* BiSe₂ (bismuth diselenide) (space group C2/m): r²SCAN+rVV10 theoretical minimum direct band gap with spin-orbit coupling 0.47 eV
* RbPbIn₂Br₅ (space group Cmc2₁): r²SCAN+rVV10 theoretical minimum direct band gap with spin-orbit coupling 1.92 eV
* K₂Ag₂ThS₄ (space group C2/m): r²SCAN+rVV10 theoretical minimum direct band gap with spin-orbit coupling 1.83 eV
* Cs3HICl (space group P21/m): r²SCAN+rVV10 theoretical minimum direct band gap with spin-orbit coupling 3.50 eV
* SrCdBiF (space group P4/nmm): r²SCAN+rVV10 theoretical minimum direct band gap with spin-orbit coupling 0.36 eV
* CsLa₂CuTeSe₃ (space group Cmcm): r²SCAN+rVV10 theoretical minimum direct band gap with spin-orbit coupling 1.35 eV
* C11H8Fe2O7Te2 (space group P-1): r²SCAN+rVV10 theoretical minimum direct band gap with spin-orbit coupling 2.38 eV
* Ba₂CdS₂I₂ (space group I4/mmm): r²SCAN+rVV10 theoretical minimum direct band gap with spin-orbit coupling 2.17 eV
* RbBaTaO₄ (space group P2₁/m): r²SCAN+rVV10 theoretical minimum direct band gap with spin-orbit coupling 4.18 eV
* BaAu₂SnS₄ (space group I222): r²SCAN+rVV10 theoretical minimum direct band gap with spin-orbit coupling 1.28 eV
* Ta₃AsP₆O₂₄ (space group R3): r2SCAN theoretical minimum direct band gap with spin-orbit coupling 2.99 eV
* C7H12O10PbS (space group P-1): r²SCAN+rVV10 theoretical minimum direct band gap with spin-orbit coupling 3.61 eV
* Mg₂VNi₃Sb₃ (space group Cc): r2SCAN theoretical minimum direct band gap with spin-orbit coupling 0.43 eV
* K₂NaInSb₂ (space group Cmce): r²SCAN+rVV10 theoretical minimum direct band gap with spin-orbit coupling 0.93 eV
* NaMgSbTe3 (space group P21/m): r²SCAN+rVV10 theoretical minimum direct band gap with spin-orbit coupling 1.15 eV
* C₉H₁₈F₃O₃STe₂ (space group P1̄): r²SCAN+rVV10 theoretical minimum direct band gap with spin-orbit coupling 1.62 eV
* Pb(PF₆)Br (space group P1): r2SCAN theoretical minimum direct band gap with spin-orbit coupling 3.36 eV
* TlSnHF6 (space group P1): r2SCAN theoretical minimum direct band gap with spin-orbit coupling 4.89 eV
* Li₂TlCuCl₄ (space group Cmcm): r2SCAN theoretical minimum direct band gap with spin-orbit coupling 2.29 eV
* Li₂Sn₃Br₈ (space group C2/m): r²SCAN+rVV10 theoretical minimum direct band gap with spin-orbit coupling 2.61 eV
* Rb₂KIrH₆ (space group Fm3̄m): r2SCAN theoretical minimum direct band gap with spin-orbit coupling 3.12 eV
* K₃Sb₇O₉S₃ (space group P6₃): r2SCAN theoretical minimum direct band gap with spin-orbit coupling 2.20 eV; vs experiment: optical gap = 2.29 eV (cetineite, single crystal, 298 K, optical absorption threshold)
* Ba₂Sr₂Sb₃ (space group C2/m): r²SCAN+rVV10 theoretical minimum direct band gap with spin-orbit coupling 0.91 eV
* RaBe(PO4)F (space group Cc): r2SCAN theoretical minimum direct band gap with spin-orbit coupling 6.83 eV